According to r2SCAN, InTa3 in P4/mmm (-1.2% biaxial strain parallel to (100)) has a density of states within about 0.2 eV of the Fermi level of 0.552 states/eV per atom, a mean Fermi velocity of 3.895 10⁵ m/s, an energy relative to the unstrained cell of 3.861 meV/atom and a mean in-plane stress, positive in tension of -2.651 GPa.

According to HISS, Y3PdZn2 in P4/mmm has a density of states within about 0.2 eV of the Fermi level of 0.489 states/eV per atom.

At the WC level, MgYRh4 in F-43m shows a density of states within about 0.2 eV of the Fermi level of 0.822 states/eV per atom.

At the HSE06 level, Au2Mn in Immm (using the MnPt2 cell parameters) shows a density of states within about 0.2 eV of the Fermi level of 0.289 states/eV per atom, a spin polarisation near the Fermi level of -27.39 % and a largest spin moment on one atom of 4.340 μB. In the lab, unstrained Au2Mn (tetragonal, I4/mmm) shows an ordered moment of 3.04 μB (for Mn, 290 K).

At the HSE06 level, Au2MgScSi2 in P-6m2 shows a density of states within about 0.2 eV of the Fermi level of 0.269 states/eV per atom.

At the HSE06 level, PPbSr in P4/nmm shows a density of states within about 0.2 eV of the Fermi level of 0.228 states/eV per atom, a shear modulus (Hill average) of 23.71 GPa, a Young's modulus (Hill average) of 59.63 GPa, an elastic constant C11 of 69.36 GPa, an elastic constant C12 of 43.89 GPa and an elastic constant C13 of 14.61 GPa.

According to r²SCAN+rVV10, VMn2Al in Fm-3m (remark: doubtful) has a density of states within about 0.2 eV of the Fermi level of 0.397 states/eV per atom, a mean Fermi velocity of 4.458 10⁵ m/s, a spin polarisation near the Fermi level of 19.73 % and a largest spin moment on one atom of 3.309 μB. Experiment gives it an ordered moment of 1.5 μB (L21, for Mn, 298 K, neutron powder diffraction).

According to rev-vdW-DF2, MoPt2-type VPt2 in Immm (-2.25% biaxial strain in the (010) plane, other dimensions held) has a density of states within about 0.2 eV of the Fermi level of 0.640 states/eV per atom, a mean Fermi velocity of 5.012 10⁵ m/s, an energy relative to the unstrained cell of 28.38 meV/atom and a mean in-plane stress, positive in tension of -14.89 GPa.

According to TASK, Nb3S3SeTe2 in Cm has a density of states within about 0.2 eV of the Fermi level of 0.796 states/eV per atom.

According to HISS, BiTi2 in I4/mmm (+1% biaxial strain parallel to (100)) (remark: doubtful: the cells may be in different spin or electronic states, so their differences needn't come from the stated change) has a density of states within about 0.2 eV of the Fermi level of 0.508 states/eV per atom and an energy relative to the unstrained cell of 0.009 meV/atom.

According to BEEF-vdW, CdNbNi2 in P4/mmm (using the CdNbPt2 cell parameters) has a density of states within about 0.2 eV of the Fermi level of 0.847 states/eV per atom.

At the optB86b-vdW level, BaSc2As2 in I4/mmm shows a density of states within about 0.2 eV of the Fermi level of 1.009 states/eV per atom.

At the WC level, AsSbTi2Zr2 in I4mm shows a density of states within about 0.2 eV of the Fermi level of 0.602 states/eV per atom.

At the r²SCAN+D3(BJ)+SOC level, Cu2Ga2LaZr in P-6m2 shows a density of states within about 0.2 eV of the Fermi level of 0.909 states/eV per atom.

According to PBEsol, Au3HgMg2Y2 in I4mm has a density of states within about 0.2 eV of the Fermi level of 0.499 states/eV per atom.

At the r2SCAN level, AsInZr2 in R3m shows a density of states within about 0.2 eV of the Fermi level of 0.506 states/eV per atom and a mean Fermi velocity of 3.941 10⁵ m/s.

According to PBEsol, AlGeSb in P-3m1 (on the lattice of GaGeSb) has a density of states within about 0.2 eV of the Fermi level of 0.076 states/eV per atom.

According to PBEsol, Hf2Si in I4/mcm (+2.4% biaxial strain parallel to (001)) (remark: doubtful) has a density of states within about 0.2 eV of the Fermi level of 0.368 states/eV per atom.

According to rVV10, HfS2Se2W in C2/m (using the HfTiS2Se2 cell parameters) has a density of states within about 0.2 eV of the Fermi level of 0.688 states/eV per atom.

According to r2SCAN, NiRh2V in P4/mmm has a density of states within about 0.2 eV of the Fermi level of 0.945 states/eV per atom and a mean Fermi velocity of 2.740 10⁵ m/s.

At the r²SCAN+D3(BJ)-ATM+SOC level, C3NTi3V in Amm2 shows a density of states within about 0.2 eV of the Fermi level of 0.359 states/eV per atom.

According to r²SCAN+D3(BJ)+SOC, GeSc2Se in R-3m (shear strain of +1.12% between the [0001] and [1-100] directions) has a density of states within about 0.2 eV of the Fermi level of 0.165 states/eV per atom, a mean Fermi velocity of 5.662 10⁵ m/s, an energy relative to the unstrained cell of 0.543 meV/atom and a shear stress of 0.767 GPa.

At the LDA (VWN) level, Nb2Ni in I4/mcm shows a density of states within about 0.2 eV of the Fermi level of 1.212 states/eV per atom.

At the HSEsol level, RuRh in P4/nmm shows a density of states within about 0.2 eV of the Fermi level of 0.817 states/eV per atom and a mean Fermi velocity of 7.047 10⁵ m/s.

According to optB88-vdW, C2SiZr in Pmn2_1 has a density of states within about 0.2 eV of the Fermi level of 0.190 states/eV per atom.

At the r²SCAN+SOC level, AgNbZr in I4mm (using the HfZrAg cell parameters) shows a density of states within about 0.2 eV of the Fermi level of 1.452 states/eV per atom and a mean Fermi velocity of 2.445 10⁵ m/s.

According to HSE06, Pb3Ge5 in Amm2 has a density of states within about 0.2 eV of the Fermi level of 0.120 states/eV per atom.

At the BLYP level, Al3Ir2Sc in P6/mmm shows a density of states within about 0.2 eV of the Fermi level of 0.610 states/eV per atom.

According to HSE06, Ag5Cu3 in P4/mmm (-0.75% uniaxial strain along [110]) has a density of states within about 0.2 eV of the Fermi level of 0.223 states/eV per atom, an energy relative to the unstrained cell of 0.251 meV/atom and a uniaxial stress, positive in tension of -0.643 GPa.

At the GW (G0W0 from PBE) level, L12 Co3V shows a density of states within about 0.2 eV of the Fermi level of 0.652 states/eV per atom and a mean Fermi velocity of 2.871 10⁵ m/s.

According to BEEF-vdW, C4NbTaV2 in Pmmm has a density of states within about 0.2 eV of the Fermi level of 0.530 states/eV per atom.

At the rMS-RPBEl level, Ta2Zr in Fd-3m shows a density of states within about 0.2 eV of the Fermi level of 2.067 states/eV per atom.